Computed values

Calculations on Hf4N in Cmmm with LDA (VWN) yield a computed band gap of 0.00 eV.
With r²SCAN+rVV10, we obtain for the (11-20) surface of MgHg3S3Se in R3m (4.2 Å film) (remark: doubtful: it includes the strain energy of another functional's geometry) a specific surface energy of 0.35 J m-2.